Simulation summary

| Formula | System | Theory | Remark | Molecular ΔE$_{ads}$ (negative for binding) [eV] |
|---|---|---|---|---|
| SiOCH, modeled as methylated amorphous SiO$_2$ with 2.8 Si-CH$_3$ and 1.4 OH per nm² | MoCl5 adsorbed, 1.45 nm² surface unit cell | r²SCAN+rVV10 | not checked against measurements; one patch of a glass that a learned potential made; the slab may have a lower form | -0.80 |
| bare Ru(0001) | HfCl4 adsorbed on a full inhibitor layer of pentanenitrile (bound by BuCN → C5H8N* + ½ H2; 2.5 per nm²), 1.57 nm² cell | r²SCAN+rVV10 | not checked against measurements; the inhibitors move aside, over an unknown barrier | -2.29 |
| amorphous Si3N4 with 4.3 NH2 and 4.3 NH per nm² | MoCl5 adsorbed on a full inhibitor layer of pivalic acid (bound by tBuCOOH + NH2* → C5H9O2* + NH3; 3.4 per nm²), 1.16 nm² cell | r²SCAN+rVV10 | not checked against measurements; one patch of a glass that a learned potential made; the slab has a lower form | -0.53 |
| W(110) (clean surface) | HfCl4 adsorbed on a full inhibitor layer of 1-hexene (bound by BuCHCH2 → C6H11* + ½ H2; 3.4 per nm²), less one molecule per cell,, 1.48 nm² surface unit cell | rev-vdW-DF2//r²SCAN+rVV10 | not checked against measurements; it binds more strongly between the inhibitors | -0.56 |